First-principles data

[r2SCAN+rVV10] hydrogen-passivated Ge(100)-2×1 surface with one hydrogen atom on each dimer atom, etch step (*Ge)GeF3 + HF(g) + HF(g) → *GeH + GeF4(g) + HF(g) (HF breaking the last Ge-Ge back bond, with a second HF as the proton's relay; once the site has reacted with 2 HF), 1.28 nm² surface cell (remark: other bonds change too; the saddle covers only part of the step): Ge-F distance at the transition state (a bond that the reaction forms) = 2.33 Å, F-H distance at the transition state (a bond that the reaction forms) = 1.28 Å, Ge-H distance at the transition state (a bond that the reaction forms) = 1.77 Å, F-H distance at the transition state (a bond that the reaction breaks, shorter of two) = 1.04 Å, F-H distance at the transition state (a bond that the reaction breaks, longer of two) = 1.49 Å, Ge-Ge distance at the transition state (a bond that the reaction breaks) = 2.46 Å